Computed values

CsZr4O4(AsO4)3 in P-42m, (001) surface by DFT-r2SCAN => ionization energy 5.33 eV
SnPt2O6(101) in P2/m by DFT-r2SCAN => ionization energy 7.01 eV
ZnGa2ZrN4 in I-42m, (102) surface by DFT-r2SCAN => ionization energy 4.48 eV
AlBi3O6(110) in Cmc2_1 by DFT-r2SCAN => ionization energy 5.55 eV
BiTl3F6(100) in P2_1/c by DFT-r2SCAN => ionization energy 5.90 eV
Cd3PI2 in P-3m1, (0001) surface by r²SCAN+rVV10 => ionization energy 4.26 eV
tribarium silicate(112) in I4/mcm by DFT-r2SCAN => ionization energy 2.48 eV
Sn2CaO5(110) in Cmcm by DFT-r2SCAN => ionization energy 6.37 eV
thionyl fluoride(001) in P2_1/c by r²SCAN+rVV10 => ionization energy 8.32 eV
Sn3Rh2S3(10-11) in R-3 by r²SCAN+rVV10 => ionization energy 4.71 eV
Ba16CuZn3Ga4N16 in P-1, (1-42) surface by r²SCAN+rVV10 => ionization energy 2.08 eV
TiZnCu2Te4(100) in P-42m by DFT-r2SCAN => ionization energy 4.87 eV
VCuLi2O4(010) in Pmn2_1 by DFT-r2SCAN => ionization energy 3.87 eV
In2PdZnTe4(102) in I-42m by DFT-r2SCAN => ionization energy 4.97 eV
Sb2Se2S in R-3m, (0001) surface by r²SCAN+rVV10 => ionization energy 5.41 eV
NdWN3 in Pna21, (100) surface by DFT-r2SCAN (remark: 4f levels left out) => ionization energy 5.28 eV